## unfunctionalized (0001) face of hexagonal La2O3, Mo atom (bonded to 2 O and 2 Cl, and to O of the surface) of intact adsorbed MoO2Cl2, areal coverage of 0.83 per square nanometer
r2SCAN on r2SCAN+rVV10 geometries results
remark: a little less sure, as it converged slowly
Bader charge of Mo (with the core hole, counting its charge): 2.19 e
adsorbate's gain of Bader electrons with the core hole (which overstates the charge transfer): 0.40

## monoclinic zirconium oxide (space group P2_1/c, monoclinic), Cl-for-O substitution complexed with a F-for-O substitution (Cl_O–F_O), charge 0, on the O site with 3 Zr at 2.05 to 2.16 Å, atom: Zr with 5 O at 2.11 to 2.26 Å, 1 F at 2.32 Å and 1 Cl at 2.46 Å, 2.3 Å from the defect
HSE06 ΔSCF on r2SCAN geometries results
remark: such values missed their lab check, which had only other elements
core-level Zr 3d binding-energy shift (relative to the perfect crystal): -2.68 eV

## WCl5/m-HfO2(001) (clean surface), undissociated, 0.95 molecules/nm²
ωB97M-V//r2SCAN+rVV10 results
remark: not checked against measurements; the surface is metastable, as it has a lower form; at best metastable, as a reacted form is lower in r2SCAN+rVV10
adsorption energy (negative if bound): -4.12 eV

## the third transition state in the aqueous cleavage of the W-O bond of WO2(OH)-OWO2OH (a cluster model of WO3) by HBr, 3 further explicit waters, etchant at 1 mol/L, its parts already together, a path on which the metal first binds the new group; at this point: W-O breaks
B3LYP-D4/C-PCM results
W-O distance (bond to the leaving group): 3.297 Å
magnitude of the imaginary frequency: 74 cm-1

## orthorhombic (Pca2_1) HfO2(001) ferroelectric capacitor with Pt(110) electrodes at zero bias, 8 cation planes thick, fcc Pt strained to fit the film, abrupt single-domain model, polarization counted from cubic fluorite, polarized from bottom to top, with one O moved from the film's outermost layer into the electrode at the top interface, one per 79 Å², neutral cell, planes counted from the interface that the polarization points away from
r2SCAN+rVV10 results
remark: not checked against measurements; the electrode is strained by up to 6.2%; an electrode reconstructed; the defect may be spread over several sites
mean cation Bader charge in cation plane 7: 2.65 e
mean cation Bader charge in cation plane 8: 2.46 e

## rutile stannic oxide (space group P4_2/mnm, tetragonal), Ga-for-Sn substitution complexed with an In-for-Sn substitution (Ga_Sn–In_Sn), charge -1, spin 1/2, about Cs symmetry, nucleus: Sn with 6 O at 2.01 to 2.16 Å, 2.16 Å from the atom with the most spin
DD-PBE0 on HSE06 geometries results
net spin on the atom (in its Voronoi cell): -0.006 electrons

## the reaction Si3H8* → SiH3SiH2* + SiH3* on Ni/Si-terminated NiSi(111) precovered with 6.9 Cl per nm², 1.16 nm² cell
harmonic transition-state theory on RPBE//rev-vdW-DF2 results
log10 of the backward rate constant in s⁻¹ (300 °C, per site at unit coverages): -11.0
log10 of the reaction probability per collision from the gas (300 °C, if the layer doesn't block it): -35.2

## reaction Rh(C2H4)2(acac)* + H* → Rh(C2H4)2* + Hacac* on Rh(100), Hacac: acetylacetone (enol), acac: acetylacetonate
RPBE//rev-vdW-DF2 results
remark: this method puts whole depositions too far uphill
reaction energy (each species adsorbed separately): -0.91 eV